VMn5Al4 in P4/mmm
functional: r²SCAN
μ_0M_s: 1.18 T
Fermi-level spin polarization: -22 %

dicobalt germanide in No. 129
functional: r²SCAN
μ_0M_s: 0.78 T
Fermi-level spin polarization: -33 %

Fe2NiPt6 in Fmmm
functional: r²SCAN
μ_0M_s: 0.88 T
Fermi-level spin polarization: -25 %

K2NaPuF8 in I4/mmm
functional: r²SCAN
μ_0M_s: 0.19 T